phonons at Γ and the response to a field (r²SCAN+rVV10) gives Bi3InS6 in R3m a static dielectric constant ε_s (AMSET input) of 44.2 and an effective polar phonon energy of 31 meV.